First-principles data

| crystal | symmetry | system | method | density of electronic states g(E) within roughly 0.2 eV on either side of the Fermi level [states/eV per atom] |
|---|---|---|---|---|
| HfZr2NbN4(110) slab | P4/mmm | 9.0 Å film | HSE03 | 0.272 |
| Ge3C2 | Imm2 | - | r2SCAN+SOC | 0.049 |
| PtAu8Ag6(0001) slab | R-3 | 11.6 Å film | hybrid DFT (HSE06) | 0.233 |
| Rh7In3(110) slab | C2/m | 7.7 Å film | hybrid DFT (HSE06) | 0.459 |